How well do first-principles methods describe CrS (C2/c)?

Formation energy
- calculated, B3LYP: -1.015 eV/atom
- calculated, hybrid DFT (HSE06): -1.029 eV/atom
- calculated, DFT (r2SCAN): -0.877 eV/atom
- calculated, MS2: -0.669 eV/atom
- calculated, vdW-DF-cx: -0.58 eV/atom
- calculated, OFR2: -0.634 eV/atom
- calculated, DFT (LDA): -0.579 eV/atom
- calculated, BEEF-vdW: -0.591 eV/atom
- calculated, DFT-PBE: -0.517 eV/atom
- calculated, DFT-PBEsol: -0.562 eV/atom
- calculated, PBE0: -1.034 eV/atom
- calculated, HSEsol: -1.034 eV/atom
- calculated, vdW-DF3-opt2: -0.573 eV/atom
- calculated, LAK: -0.902 eV/atom
- lab: -155.6 kJ/mol, or -0.8063 eV/atom (formation enthalpy, monoclinic, 298 K)
- lab: -155.65 kJ/mol, or -0.8066 eV/atom (formation enthalpy, monoclinic, 298 K)

Curie-Weiss temperature
- calculated, r²SCAN linear response: -221 K
- lab: -695 K

Néel temperature
- calculated, r²SCAN linear response, Monte Carlo: 498 K
- lab: 450 K (monoclinic)
- lab: 460 K (monoclinic)
- lab: 180 °C, or 453 K (monoclinic)

Density
- calculated, DFT (r2SCAN): 4.18 g/cm³
- calculated, r²SCAN+rVV10: 4.28 g/cm³
- calculated, hybrid DFT (HSE06): 4.01 g/cm³
- lab: 4.09 g/cm³ (monoclinic, theoretical density)